Calculations on the etch step (*O)3Si(OH) + HCl(g) + H2O(g) → (*O)3SiCl + H2O(g) + H2O(g) (HCl replacing OH, with H2O as the proton's relay) on silanol-terminated alpha-cristobalite SiO2 (101) surface, 4.9 OH nm⁻², all single silanols (simulation cell with a 1.63 nm² cross-section parallel to the surface) with HSE06-D3(BJ)//r2SCAN+rVV10 (remark: r2SCAN+rVV10 missed its lab check on barriers; a higher saddle may lie on the way; the saddle covers only a later part of the step; the saddle covers only part of the step) yield a reverse barrier height referenced to the adsorbed products of 0.37 eV.

With rev-vdW-DF2, we obtain for the band of the antisymmetric C-H stretch of CH3 bonded to N (the lower in wavenumber of 2 such; 4 modes per cell) at the reacting site after the step Hf(NMe2)4 → Hf(NMe2)3* + NMe2* on pristine Ru(0001) slab (cell covering 1.0 square nanometres) (remark: not checked against measurements; the product may have lower forms) an infrared intensity I⊥ (per cell, field perpendicular to the surface plane) of 20 km/mol.

With scalar-relativistic PBE0, we obtain for an isolated N⁰–Ni⁰ atom pair (zero of energy at infinitely separated atoms, lowest electronic state obtained) (remark: not checked against measurements) an interatomic potential at 0.9 Å of 33.05 eV, an interatomic potential at 1 Å of 17.96 eV, an interatomic potential at 1.1 Å of 8.799 eV, an interatomic potential at 1.2 Å of 3.328 eV, an interatomic potential at 1.3 Å of 0.232 eV and an interatomic potential at 1.4 Å of -1.362 eV.

With LAK on r2SCAN geometries, we obtain for an O atom (bonded to 1 In and 3 Zn; 3.75 Å from the defect) at an O vacancy holding one H (charge +1; as H on metal; the missing O was bonded to 1 In and 2 Zn; nearest metals Zn at 1.8 Å, Zn at 1.9 Å, In at 2.8 Å, Zn at 2.8 Å and Zn at 3.3 Å) in amorphous InGaZnO_x (In/Ga/Zn molar ratio 1/1/2) (remark: such values missed their lab check; a learned potential made the glass) a ¹⁷O quadrupole coupling C_Q (eQV_zz/h) of -2.60 MHz.

With ωB97M-V//ωB97X-D3(BJ), we obtain for the gas-phase dissociation AlMe(NiPr2) → AlMe + NiPr2 (remark: not checked against measurements) a bond cleavage energy at 0 K of 2.15 eV.

With ωB97M-V//PBE0-D3(BJ), we obtain for the gas-phase reaction Rh(allyl)(cod) → Rh(cod) + allyl (cod: 1,5-cyclooctadiene) (remark: not checked against measurements) a BDE_298 of 308.4 kJ/mol, a free energy change ΔG for the reaction at 298 K, 1 bar of 251 kJ/mol, a free energy change ΔG for the reaction at 500 K, 1 bar of 210 kJ/mol and a free energy change ΔG for the reaction at 700 K, 1 bar of 171 kJ/mol.

Calculations on H atom loss from gaseous HfH2F to form HfHF with ωB97M-V//ωB97X-D3(BJ) (remark: not checked against measurements; a structure keeps a stray imaginary mode; spin-contaminated) yield a bond cleavage energy at 0 K of 3.17 eV.

With RPBE//r2SCAN+rVV10, we obtain for Cl-covered Cu(100) at a coverage of 3.9 Cl atoms/nm², starting from the clean surface (simulation cell with a 1.01 nm² cross-section parallel to the surface) (remark: r2SCAN+rVV10 missed its lab check on level shifts) a work function of 4.71 eV and a modification-induced work function change, ΔΦ of 0.37 eV.

With DFT (r2SCAN), we obtain for S substituting for C next to O at an interstitial site in 4H-SiC (4H polytype, charge 0, Cs symmetry, local vibrational mode: the 2nd highest of 2, in a phonon gap) (remark: the structure may be metastable in r2SCAN) a fractional contribution of the defect's oxygen atom to the kinetic energy of the mode of 0.27, a squared amplitude of the normalized mass-weighted eigenvector on a nearby C atom (larger value of 2 such atoms) of 0.11, a mode kinetic energy fraction on the smaller contributor of 2 nearby C atoms of 0.10, a fraction of the mode's kinetic energy on a Si atom 1.73 Å from the defect's O atom of 0.05, a fraction of the mode's kinetic energy on a Si atom 1.74 Å from the defect's O atom of 0.05 and a fraction of the mode's kinetic energy on a Si atom 1.76 Å from the defect's O atom of 0.03.

With ωB97M-V//ωB97X-D3(BJ), we obtain for the gas-phase dissociative electron attachment e⁻ + SiCl3(dmp) → SiCl3 + dmp⁻ (dmp: 3-dimethylaminopropyl) (remark: not checked against measurements) a thermodynamic threshold energy at 0 K of 4.00 eV.

Calculations on Mg+Zr co-substituted rocksalt GaN (cation-site fractions: 12.5% Mg, 12.5% Zr) (zero external stress, random alloy modelled by one Ga36Mg6Zr6N48 SQS) with r2SCAN+rVV10 (remark: this method missed its lab check) yield an energy referenced to the wurtzite polymorph of 498.9 meV per formula unit.

Calculations on an O atom (bonded to C, and to Ir of the surface) of intact adsorbed hexafluoroacetylacetone (enol) on O-covered Ir(111) (0.25 ML, fcc sites, 2×2) (coverage = 0.98/nm2) with r2SCAN ΔSCF on r2SCAN+rVV10 geometries (remark: not checked against measurements; a bond of the surface opens) yield a core-level O 1s binding-energy shift (relative to O bonded to C in gaseous Hhfac, after adding the adsorbate-free surface's work function) of -1.88 eV, an initial-state part of the O 1s shift (relative to O bonded to C in gaseous Hhfac, after adding the adsorbate-free surface's work function) of 1.30 eV and a final-state (screening) part of the O 1s shift (relative to O bonded to C in gaseous Hhfac, after adding the adsorbate-free surface's work function) of -3.18 eV.

With harmonic transition-state theory on rev-vdW-DF2, we obtain for the reaction CH3CH2O* → CH3CHO* + H* on Co(0001) (remark: this method missed its lab check on barriers) a log10 of the forward rate constant in s⁻¹ at 200 °C of 5.4, a log10 of the forward rate constant in s⁻¹ at 300 °C of 6.7, a log10 of the forward rate constant in s⁻¹ at 400 °C of 7.6 and a log10 of the reverse reaction rate per site in s⁻¹ at unit coverages and 300 °C of 8.4.

Calculations on the reaction GeH4 → GeH3* + H* on amorphous HfO2 surface with an OH density of 6.7 nm⁻² (at a gas pressure of 10 Pa, in a 1.19 nm² simulation cell) with transition-state theory on r2SCAN+rVV10 (remark: this method missed its lab check on sticking probabilities; one patch of a glass that a learned potential made; the product can fall back, so it assumes a further step that takes 1 s; the product is barely a minimum; with estimated vibrations) yield a log10 of net reaction events per site per second at 150 °C, disregarding competing reactions of -25.1, a log10 of net reaction events per site per second at 250 °C, disregarding competing reactions of -22.9, a log10 of net reaction events per site per second at 350 °C, disregarding competing reactions of -21.4 and a log10 of net reaction events per site per second at 450 °C, disregarding competing reactions of -20.3.

With DFT (r2SCAN), we obtain for interstitial O at the coincidence interface of tetragonal WSi2(110) with Ti-terminated TiN(111) (one solute atom per 0.71 nm², matched at 4:9 surface cells, rotated by 0.2°, TiN strained by 1.2% and 0.4%) (remark: this method missed its lab check; an idealized interface, with no sites tried inside the TiN; the conductor would break within itself first) a free-surface minus interface segregation energy per solute atom (Rice-Wang, negative = embrittling), with the solute on the TiN fracture surface of -3.00 eV and a ΔW_sep (solute on the TiN fracture surface) of -0.68 J/m^2.

With optB88-vdW//rev-vdW-DF2, we obtain for the reaction AlH2(CH3)* → AlH(CH3)* + H* on Al-terminated Al3Ti(110) (remark: the same calculation in rev-vdW-DF2 missed its lab check) an ETS − EIS, with the adsorbed reactant as initial state of 0.43 eV and a transition-state energy referenced to the vapour-phase reactant of -1.48 eV.

Calculations on substitutional N next to substitutional Pt in Si (charge 0, spin 1/2, about C1 symmetry, nucleus: Si with 4 Si at 2.35 to 2.37 Å, 5.96 Å from the atom with the most spin) with PBEsol on HSE06 geometries (remark: this charge is never the stable one) yield a site spin magnetisation (Voronoi-cell integration) of 0.025 electrons.

With r2SCAN ΔSCF, we obtain for a random atom in amorphous InGaZnO_x (In/Ga/Zn molar ratio 1/1/4) (in the absence of defects) (remark: not checked against measurements; a learned potential made the glass) an O 1s core-level binding energy shift relative to the O average in the defect-free film, averaged over the 6 sites bonded to 1 Ga and 2 Zn of -0.09 eV, an O 1s core-level binding energy shift relative to the O average in the defect-free film, averaged over the 4 sites bonded to 1 Ga and 3 Zn of 0.14 eV, an O 1s ⟨ΔEb⟩ over the 4 sites with bonds to 1 In, 1 Ga and 1 Zn (zero at the mean O binding energy of the film without defects) of -0.12 eV, an O 1s core-level binding energy shift relative to the O average in the defect-free film, averaged over the 4 sites bonded to 1 In and 3 Zn of -0.02 eV, an O 1s XPS binding-energy shift from the element's average in the defect-free film (mean over the 4 sites 4-fold coordinated by Zn) of -0.22 eV and an average Zn 2p chemical shift from the mean zinc binding energy in the defect-free film (8 sites) of 0.03 eV.

Calculations on the aqueous ligand substitution [SnF3(OH)(H2O)2] + HF → [SnF4(H2O)2] + H2O with ωB97M-V/C-PCM//B3LYP-D4 with no outer waters (remark: not checked against measurements, and ωB97M-V/SMD's mean absolute error on binding constants is 8.1 log units) yield a decadic logarithm of Keq at 25 °C of 5.2.

Calculations on Y substituting for Si in beta-Si3N4 (net charge -1 e) with hybrid DFT (HSE06) (remark: its small supercell probably lowers the symmetry) yield a nearest-neighbor Y–N distance (2 N atoms) of 2.09 angstrom, a harmonic yttrium–nitrogen stretch constant for the 2 closest nitrogen atoms of 15.2 eV/Å², an Y–N distance (3rd nearest N atom) of 2.10 angstrom, a k_stretch(Y–N) for the 3rd nearest N of 14.3 eV/Å², a d(Y–N) for the 4th nearest N atom of 2.12 angstrom and a spring constant along the line from yttrium to the 4th closest nitrogen atom of 13.4 eV/Å².

With scalar-relativistic MP2, we obtain for an isolated Ar⁰–I⁰ atom pair (classical trajectories on the repulsive branch of the lowest potential curve found, at the stated c.m. energy) (remark: not checked against measurements) a σm at 100 eV of 4.96 Å², a σm at 300 eV of 2.91 Å², a σm at 1000 eV of 1.44 Å² and a σm at 3000 eV of 0.695 Å².

With RPBE ΔSCF on r2SCAN+rVV10 geometries, we obtain for a C atom (in C12H13Ru; bonded to H, 2 C and Ru; one of 5 alike) of reacted (benzene)(1,3-cyclohexadiene)ruthenium (split into C12H13Ru (on Al and Ru) and H (on Ru)) on clean RuAl(110) slab (coverage = 1.00/nm2) (remark: not checked against measurements; other products may be lower) a core-level C 1s binding-energy shift (relative to C bonded to H, 2 C and Ru in gaseous Ru(C6H6)(chd), 1.42, 1.42 and 2.21 Å from its heavy neighbours, after adding the adsorbate-free surface's work function) of -1.32 eV.

With DFT (LDA), we obtain for Al-substituted anatase TiO2 with 2 Al on the Ti sublattice and 1 vacancy on the O sublattice per 8 f.u. (lowest arrangement found, (101) film at +2% biaxial strain, space group P-1, the ideal anatase cell's axes) (remark: the same calculation in r2SCAN+rVV10 missed its lab check; for one orientation of the dopants; r2SCAN+rVV10 missed a lab check of how strain shifts anatase's soft mode) a soft-mode frequency along the a axis of 287 cm⁻¹, a soft-mode frequency along the b axis of 82 cm⁻¹, a c-axis soft-mode frequency of 82 cm⁻¹, a ratio of the soft-mode dielectric strength to the ionic permittivity along a of 0.11, a soft-mode fraction of the ionic dielectric constant along b of 0.20 and a Δε_soft/ε_ion along c of 0.12.

With r2SCAN+rVV10//rev-vdW-DF2, we obtain for the elementary step SiHOC(CH3)(CHC(CH3)(O))* → SiOC(CH3)(CHC(CH3)(O))* + H* over the Mo(111) slab (remark: the same calculation in rev-vdW-DF2 missed its lab check; the barrier may be far too high, as the path may not begin at the reactant's lowest pose) an ETS − EIS, with the adsorbed reactant as initial state of 0.26 eV.

With LAK on r2SCAN geometries, we obtain for a Ga atom (neighbours O at 1.87, 1.87, 1.98 and 2.12 Å; H at 1.73 Å; nearest metal Zn at 3.02 Å; 1.63 Å from the defect) at an O vacancy holding two H (charge +2; as one H on metal and a hydroxyl; the missing O was bonded to 3 Ga; nearest metals Ga at 1.6 Å, Ga at 2.0 Å, Ga at 2.3 Å, Zn at 3.1 Å and Ga at 3.2 Å) in amorphous gallium zinc oxide with an atomic Ga:Zn ratio of 2:1 (remark: such values missed their lab check; a learned potential made the glass) a ⁷¹Ga quadrupolar coupling constant C_Q of 12.6 MHz and a η (EFG) of 0.64.

Calculations on an O atom (bonded to 2 In and 2 Zn at 1.91 to 2.16 Å) in amorphous In-Ga-Zn oxide (In:Ga:Zn = 2:1:2) (defect-free, quenched sample 3) with HSE06 on r2SCAN geometries (remark: such values missed their lab check; a learned potential made the glass) yield a ¹⁷O quadrupole coupling C_Q (eQV_zz/h) of 2.79 MHz.

Calculations on HF/freestanding 1L-MoS2 with V_S in the top S plane at a concentration of 1 per 16 sites of that plane (molecular adsorption, coverage 0.72 nm⁻²) with RPA@PBEsol//r2SCAN+rVV10 (remark: not checked against measurements) yield an E_ads (negative for stable adsorption) of -0.07 eV.

With B2GP-PLYP-D3(BJ)//ωB97X-D3(BJ), we obtain for the gas-phase dissociation SnH3(SMe) → SnH2(SMe) + H (remark: not checked against measurements) a bond cleavage energy at 0 K of 3.00 eV.

With DFT (r2SCAN), we obtain for the polar Pca2₁ phase of HfO2 with 6.25 cat.% Ba and compensating vacancies on 3.12% of O sites (Hf30Ba2O62 SQS (one configuration), (001) film, in-plane strain 0% biaxial, single domain, long axis labelled 1, polarization axis labelled 3 with its sense taken from the fluorite parent) (remark: not checked against measurements) a C44 of 90 GPa, a C55 of 76 GPa and a C66 of 105 GPa.

Calculations on one Au atom on unsupported monolayer 1H-MoS2 with a 21.8° tilt boundary of pentagon-heptagon pairs, S-S bonded with r2SCAN+rVV10 (remark: not checked against measurements) yield a penetration barrier through the sheet from the most stable site of 1.17 eV.

Calculations on a shorted capacitor of tetragonal (P4mm) BaTiO3 (001) between Ag(001) electrodes (17 cation planes thick, ending in TiO2, fcc Ag strained to fit the film, abrupt single-domain model, planes counted from the interface that the polarization points away from) with r2SCAN+rVV10 (remark: not checked against measurements) yield an average cation Bader charge in cation layer 13 of 2.26 e, an average cation Bader charge in cation layer 14 of 1.56 e, an average cation Bader charge in cation layer 15 of 2.27 e, an average cation Bader charge in cation layer 16 of 1.56 e and an average cation Bader charge in cation layer 17 of 2.21 e.

With ωB97M-V//ωB97X-D3(BJ), we obtain for gaseous ZrH3⁻ (anion of: zirconium trihydride) (remark: a ground state's spin is unsure) a ground-state spin multiplicity (2S + 1) of 3.